formula	space group	case	theory	calculated minimum direct band gap [eV]
AlBiO4	Cmmm, no. 65	-	HSE06	1.465
AuInTe2	P2_1, no. 4	(100) surface plane, 20.5 Å thick	optB88-vdW	0.653
BeHg4Te5	Cm, no. 8	(010) surface plane, 8.9 Å thick	HSE06	1.501
Al2SiS	I-42d, no. 122	(110) surface plane, 3.9 Å thick	WC	1.546